Calculated properties

PBE+D3(BJ) gives PtSSe (P-1) (P-1 order with 54% unlike pairs) an atomic volume of 18.7 Å^3/atom.
LAK gives Bi$_{2}$FeAlO$_{6}$ (R3) (biaxially strained by +2% in the (0001) plane) (remark: not the ground state) a magnetic moment of 0.50 μB/atom.